DFT results

Compound  Space group  Case  Method  E_form [eV]
Nb3S4  P63/m  neutral S vacancy (6-fold site), 28-atom cell, S-rich  GGA-PBEsol  3.4